Simulation summary

tiemannite (HgSe) / r2SCAN+rVV10 / fraction of incident sunlight absorbed by an opaque specimen: 69 % / fraction of daylight transmitted by a 10-nm-thick film: 44 % / average interband contribution to Im(ε) in the 800–2500 nm range: 4.6
Ba₂SrSbN [P4/mmm] / r2SCAN+rVV10 / fraction of incident sunlight absorbed by an opaque specimen: 70 % / fraction of daylight transmitted by a 10-nm-thick film: 52 % / hyperbolic window width: 0.00 eV / average interband contribution to Im(ε) in the 800–2500 nm range: 1.8
AgAuO2 [I4122] / DFT-r2SCAN / fraction of incident sunlight absorbed by an opaque specimen: 67 % / fraction of daylight transmitted by a 10-nm-thick film: 68 % / hyperbolic window width: 0.00 eV / average interband contribution to Im(ε) in the 800–2500 nm range: 15
strontium lead platinum oxide SrPb₂PtO₆ [P2₁/c] / DFT-r2SCAN / fraction of incident sunlight absorbed by an opaque specimen: 75 % / fraction of daylight transmitted by a 10-nm-thick film: 76 % / hyperbolic window width: 0.02 eV / average interband contribution to Im(ε) in the 800–2500 nm range: 6.8